ωB97M-V//r2SCAN+rVV10 predicts that the reaction O-H* + Hf(NMe2)4 → O-Hf(NMe2)3* + HNMe2 (Hf(NMe2)4 = tetrakis(dimethylamido)hafnium) at a full inhibitor layer of benzenethiol (bound by PhSH + OH* → C6H5S* + H2O; 4.2 per nm²) on amorphous HfO2 with 6.7×10¹⁴ OH/cm² (1.19 nm² surface unit cell) (remark: not checked against measurements; from a constrained structure, not a true saddle; one patch of a glass that a learned potential made) has a ΔE‡ relative to the separated reactants of 2.02 eV, an Ea from the adsorbed state of 2.85 eV and an increase in TS energy caused by the inhibitor, relative to the uninhibited surface, each at its best site of 4.15 eV.
r2SCAN+rVV10 gives the reaction [C2H3O2]* + Ru(dmbd)(CO)3 → [C2H3O2]Ru(dmbd)(CO)2* + CO (Ru(dmbd)(CO)3 = tricarbonyl(2,3-dimethylbutadiene)ruthenium) at a full inhibitor layer of acetic acid (bound by AcOH → C2H3O2* + ½ H2; 6.7 per nm²) on pristine Cu(111) (1.48 nm² surface unit cell) (remark: not checked against measurements; an unconfirmed saddle) a ΔE‡ relative to the separated reactants of 1.52 eV and an Ea from the adsorbed state of 1.96 eV.
optB88-vdW//r2SCAN+rVV10 gives the reaction O-H* + MoCl5 → O-MoCl4* + HCl at a full inhibitor layer of ethanol (bound by EtOH + OH* → C2H5O* + H2O; 3.4 per nm²), less one molecule per cell, on amorphous SiO2 with 4.1×10¹⁴ OH/cm² (1.45 nm² surface unit cell) (remark: not checked against measurements; from a constrained structure, not a true saddle; one patch of a glass that a learned potential made; the slab has a lower form) a ΔE‡ relative to the separated reactants of -0.46 eV, an Ea from the adsorbed state of 0.70 eV and an increase in TS energy caused by the inhibitor, relative to the uninhibited surface, each at its best site of 0.16 eV.
rev-vdW-DF2//r2SCAN+rVV10 gives the reaction Hf(NMe2)4 → C8H23HfN4* + H* (by C-H scission; Hf(NMe2)4 = tetrakis(dimethylamido)hafnium) at a full inhibitor layer of 1-hexyne (bound by BuCCH → C6H9* + ½ H2; 6.3 per nm²) on bare Ru(0001) (1.57 nm² cell) (remark: not checked against measurements; a surface atom is drawn up, over an unknown barrier; from a constrained structure, not a true saddle) a ΔE‡ relative to the separated reactants of 6.15 eV, an Ea from the adsorbed state of 6.69 eV and an increase in TS energy caused by the inhibitor, relative to the uninhibited surface, each at its best site of 8.99 eV.
r2SCAN+rVV10 gives the reaction Hf(NMe2)4 → Hf(NMe2)3* + NMe2* (Hf(NMe2)4 = tetrakis(dimethylamido)hafnium) at a full inhibitor layer of butyl(dimethylamino)dimethylsilane (bound by SiMe2(nBu)(NMe2) → SiC8H20N* + ½ H2; 2.0 per nm²), less one molecule per cell, on bare W(110) (1.48 nm² cell) (remark: not checked against measurements; from a constrained structure, not a true saddle; the top may be a constrained point on the way into the layer) a ΔE‡ relative to the separated reactants of -0.52 eV and an increase in TS energy caused by the inhibitor, relative to the uninhibited surface, each at its best site of 3.06 eV.
rev-vdW-DF2//r2SCAN+rVV10 predicts that the reaction O-H* + Mo(PhEt)2 → O-Mo(PhEt)(PhEt·H)* (Mo(PhEt)2 = bis(ethylbenzene)molybdenum) at a full inhibitor layer of acetic acid (bound by AcOH + OH* → C2H3O2* + H2O; 5.4 per nm²), less one molecule per cell, on amorphous Al2O3 with 7.2×10¹⁴ OH/cm² (1.11 nm² surface unit cell) (remark: not checked against measurements; a surface atom is drawn up, over an unknown barrier; an unconfirmed saddle; one patch of a glass that a learned potential made; the reference layer relaxed to a lower form; the slab has a lower form) has a ΔE‡ relative to the separated reactants of 2.17 eV, an Ea from the adsorbed state of 2.74 eV and an increase in TS energy caused by the inhibitor, relative to the uninhibited surface, each at its best site of 1.70 eV.
optB88-vdW//r2SCAN+rVV10 gives the reaction N-H* + Hf(NMe2)4 → N-Hf(NMe2)3* + HNMe2 (Hf(NMe2)4 = tetrakis(dimethylamido)hafnium) at a full inhibitor layer of trichloro(propyl)silane (bound by Si(nPr)Cl3 + H* → SiC3H7Cl2* + HCl; 2.6 per nm²), less one molecule per cell, on amorphous Si3N4 with surface densities of 4.3 NH2 and 4.3 NH per nm² (1.16 nm² surface unit cell) (remark: not checked against measurements; its edge-sharing tetrahedra may be unusually reactive; one patch of a glass that a learned potential made; the slab has a lower form) a ΔE‡ relative to the separated reactants of 0.32 eV, an Ea from the adsorbed state of 1.18 eV, an increase in TS energy caused by the inhibitor, relative to the uninhibited surface, each at its best site of 1.26 eV, a reaction energy with the products still adsorbed, referenced to the separated reactants of 0.05 eV and an overall reaction energy, separated reactants to separated products of 0.04 eV.
rev-vdW-DF2//r2SCAN+rVV10 predicts that the reaction Hf(NMe2)4 → C8H23HfN4* + H* (by C-H scission; Hf(NMe2)4 = tetrakis(dimethylamido)hafnium) at a full inhibitor layer of 3-hexyne (bound by hexyne → C6H9* + ½ H2; 3.3 per nm²), less one molecule per cell, on pristine Mo(110) (1.54 nm² surface unit cell) (remark: not checked against measurements) has a ΔE‡ relative to the separated reactants of 0.00 eV, an Ea from the adsorbed state of 0.72 eV, an increase in TS energy caused by the inhibitor, relative to the uninhibited surface, each at its best site of 2.82 eV and a reaction energy with the products still adsorbed, referenced to the separated reactants of -0.87 eV.
optB88-vdW//r2SCAN+rVV10 predicts that the reaction [C6H18NSi2]* + Ru(EtCp)2 → EtCp* + [C6H18NSi2]Ru(EtCp)* (Ru(EtCp)2 = bis(ethylcyclopentadienyl)ruthenium) at a full inhibitor layer of hexamethyldisilazane (bound by SiMe3(NHSiMe3) → Si2C6H18N* + ½ H2; 1.7 per nm²), less one molecule per cell, on clean TiN(100) (1.78 nm² surface unit cell) (remark: not checked against measurements; from a constrained structure, not a true saddle; its electronic state is in doubt) has a ΔE‡ relative to the separated reactants of 1.99 eV and an Ea from the adsorbed state of 3.50 eV.
optB88-vdW//r2SCAN+rVV10 gives the reaction Hf(NMe2)4 → Hf(NMe2)3* + NMe2* (Hf(NMe2)4 = tetrakis(dimethylamido)hafnium) on amorphous MoO3 with 4.1 OH per nm² (a model of molybdenum's native oxide) (1.46 nm² cell) (remark: r2SCAN+rVV10 missed its lab check on barriers; from a constrained structure, not a true saddle; one patch of a glass that a learned potential made) a ΔE‡ relative to the separated reactants of -1.37 eV.
r2SCAN+rVV10 gives the reaction Si-H + H2 → Si-H + H2 of one molecule with one Si-H bond in hydrogenated a-SiC containing 42 atom % H (Si40C44H60 supercell) (evaluated at one typical 1.48 Å bond, with the attacked Si centre forming one Si–H bond (1.48 Å) and three Si–C bonds (1.84, 1.88, 1.95 Å), and the displaced H linked to 1 Si) (remark: barely checked against measurements; the glass is a bond-switching model; other bonds change too; probably about 0.2 eV too low, to judge by coupled cluster on molecules) a ΔE‡ (relative to the separated gas molecule and glass) of 2.79 eV and a barrier height from the molecule's lowest-energy configuration adjacent to the bond of 2.70 eV.